gas-phase reaction Rh(C5Me5)(chd) → Rh(chd) + C5Me5, chd: 1,3-cyclohexadiene
functional: r2SCAN-D4//PBE0-D3(BJ)
remark: not checked against measurements; a structure keeps a stray imaginary mode
bond-breaking enthalpy at 298 K: 429.2 kJ mol⁻¹